GFN1-xTB (tight binding) gives hcp Sn (P63/mmc) a relative energy ΔE (β-Sn structure = 0) of -547.5 meV atom⁻¹.